crystal	space group	theory	remark	enthalpy of mixing ΔH_mix from the R3̄ end members NbMo₆ and TaMo₆ [meV per atom]
TaNbMo₁₂	R3̄	vdW-DF2	doubtful: it includes the strain energy of another functional's geometry	-0.365